DFT results

Compound & Space group & Theory & Result \\
\hline
rhombohedral Li2KAsBr6 & #148 & r²SCAN & mh* (harmonic average over directions) 2.426 m₀ \\
trigonal Ca6S2OCl6 & #162 & rVV10 & mh* (harmonic average over directions) 1.101 m₀; Hill-averaged shear modulus GH 14.43 GPa; modulus of elasticity (Hill average) 37.22 GPa; maximum phonon frequency at Γ (simulation cell) 309.4 1/cm; excess enthalpy over a mechanical mixture of P-3m1 Ca2SCl2 and P-3m1 Ca2OCl2 31.82 meV/atom; Voigt-Reuss-Hill Poisson ratio ν_VRH 0.289 \\